DFT results

Q: What does DFT-r2SCAN give for trigonal GaCoMn (P-3m1)?
A: The spin-spiral energy gain over the lowest collinear state is 0.0 meV per magnetic atom, the turn angle per unit length of the magnetic spiral is 0 ° per nm and the angular deviation δθ from collinearity for the nearest twisted spin pair in the magnetic spiral is 0.00 °.